DFT results

trigonal AsO6SrV [P312, No. 149] by PBEsol (remark: doubtful) -> hole mass (harmonic mean over directions) 5.459 m_e
tetragonal BeBi4CdGe2 [I-4, No. 82] by SevenNet-0 (machine-learned potential) -> bulk modulus 36 GPa
trigonal As2Ga3In3Sb4 [P3m1, No. 156], on the lattice of In3Al3As2Sb4 by SevenNet-l3i5 (machine-learned potential) -> lowest optical phonon at the zone centre (negative if imaginary) 21.51 cm⁻¹
trigonal Al2BaSiSn [P3m1, No. 156] by PET-OMAD-S (machine-learned potential) -> bulk modulus 47 GPa
Zr2GaBi3 [P-4m2] by HSE06 -> density of states within about 0.2 eV of the Fermi level 0.342 states/eV per atom
cubic AlHgIrTi [F-43m, No. 216] by PET-MAD-S 1.6 (machine-learned potential) -> formation energy -0.36 eV/atom
orthorhombic S5Sn4Sr [Immm, No. 71] by vdW-DF2 -> hole mass (harmonic mean over directions) 0.198 m_e
rhombohedral BiS2Sc3Te4 [R3m, No. 160] by rVV10 -> volume 28.9 Å³/atom
tetragonal PtRuSc2 [P4/mmm, No. 123], +3% biaxial strain in the (100) plane, other dimensions held by PBEsol -> mean distance to the nearest neighbour 2.814 Å, shortest distance from Sc to its first shell of neighbours 2.796 Å, longest distance from Sc to its first shell of neighbours 3.371 Å
tetragonal AsB2N [P-4m2, No. 115], +1.5% biaxial strain in the (001) plane, other dimensions held by SG4 (remark: without LO-TO splitting) -> highest zone-center phonon frequency 814 cm-1
SrPbCu2As2 [P-3m1] by PET-OMat-S (machine-learned potential) (remark: without LO-TO splitting) -> highest zone-center phonon frequency 196 cm-1
tetragonal Al2Ir3Mo [P4/mmm, No. 123] by HSE06 -> volume 13.7 Å³/atom
tetragonal B3P2Sb [P-4m2, No. 115] by HSE06 -> formation energy -0.10 eV/atom
hexagonal AlC2W2Zr [P6_3/mmc, No. 194] by BEEF-vdW -> volume 13.2 Å³/atom
tetragonal BCuInRh2 [P4/mmm, No. 123] by r²SCAN -> formation energy -0.32 eV/atom
trigonal BaO8P2Ti [P-3m1, No. 164] by HSE06 -> volume 14.2 Å³/atom